Computed values

When an O atom (bonded to 1 Ga and 2 Zn; 3.01 Å from the defect) at an O vacancy holding one H (charge -1; as H on metal; the missing O was bonded to 1 Ga and 2 Zn; nearest metals Ga at 1.8 Å, Zn at 2.1 Å, In at 2.5 Å, Zn at 3.0 Å and Zn at 3.4 Å) in non-crystalline InGaZnO4 is calculated with r2SCAN meta-GGA (remark: not checked against measurements; a learned potential made the glass; metals trap two of the electrons, and in HSE06 such forms are almost never as stable as charge +1; includes a lasting rearrangement of the glass; without the cell's charged background, about 0.2 eV higher per unit of positive charge; with the core hole its sign may differ), the ΔEB(O 1s, initial state) with respect to the pristine-film O average is 0.07 eV and the initial-state O 1s core-level shift (CLS) from the same atom's binding energy in the pristine structure is 0.05 eV.